With r2SCAN, we obtain for the VPd₂(100) surface (Immm, #71) (6.7 Å thick film) (remark: doubtful: it includes the strain energy of another functional's geometry) a surface energy σ of 1.97 J/m^2. With r2SCAN, we obtain for a tin-on-gallium substitution in Pt₂NiGa (P4/mmm, #123) (substituted fraction x = 1/8) (remark: doubtful) a substitution energy E_sub of -0.09 eV. Calculations on Mg5STe4 (I-4m2) with PBEsol yield an E_f of -0.92 eV per atom. Calculations on In6Al2P7Sb (R3m) with r2SCAN yield a cell parameter a of 4.148 Å and a cell length c of 81.97 Å. With HSE06+D3, we obtain for an atomically thin sheet of InGeS₃ (P-31m, #162) (thickness 1 layer) a calculated minimum vertical band gap of 3.151 eV. With PBEsol, we obtain for Cu₃AgCd₂Sn₂Se₈ (C2, #5) a mass density of 5.820 g cm⁻³, an avg. NN distance rNN of 2.457 Å, a cell parameter a of 8.307 Å, a cell length b of 11.51 Å, a cell length c of 8.312 Å and a lattice parameter β (conventional cell) of 90.05 °. With r2SCAN, we obtain for a niobium-on-hafnium substitution (site 2 of 2) in Hf₂Zr₂WC₅ (R3m, #160) (substituted fraction x = 1/6) (remark: doubtful: the cells may differ in a second way, such as a distortion that only some of them made, so their differences needn't come from the stated change) a substitution energy E_sub of 0.60 eV. With HSE06, we obtain for the Ru₄RhPt₃(110) surface (P4mm, #99) (9.5 Å thick film) a density of states within about 0.2 eV of the Fermi energy of 0.830 states/eV per atom. Calculations on Hf₂ZrIn₃ (Cmmm, #65) with MACE-MPA-0 (machine-learned potential) yield an E_f of -0.22 eV per atom. Calculations on a cobalt-on-osmium substitution in α-osmium tetraphosphide (P2₁/c, #14) (substituted fraction x = 1/6) with r2SCAN (remark: doubtful: the moment doesn't fit the electron count, so bands are partly filled on this k-mesh) yield a net μ_spin per cell of 0.583 μB and a maximum atom-resolved spin moment of 0.491 μB. Calculations on a boron-on-carbon substitution in La₂Ru₂CGe₂ (C2/m, #12) (substituted fraction x = 1/4) with r2SCAN yield a density of states within about 0.4 eV of the Fermi energy of 0.477 states/eV per atom. Calculations on an indium-on-gallium substitution in MgGa₂SiN₄ (I-42m, #121) (substituted fraction x = 1/10) with r2SCAN yield a cell parameter a of 4.565 Å, a cell length c of 8.547 Å, an average bond length at the dopant site (4 nearest neighbors) of 2.117 Å and a change in cell volume per atom of 1.685 %. With HSE06, we obtain for the cesium tribromide(11-20) surface (R-3m, #166) (16.0 Å thick film) an EA of 3.94 eV. Calculations on Sn₅Ge₃Te₄ (Cm, #8) with SCAN+rVV10 yield a density of states within about 0.4 eV of the Fermi energy of 0.193 states/eV per atom. With optB88-vdW, we obtain for a neutral native selenium interstitial in Bi₂Sb₂Se₃Te₃ (C2/m, #12) (supercell size: 30 atoms, reference: pure elements) (remark: doubtful: it includes the strain energy of another functional's geometry) an energy of formation of 1.51 eV. Calculations on the (010) surface of Ti4CuSi4 (C2/m) (7.2 Å film) with SG4 yield a workfunction of 4.09 eV.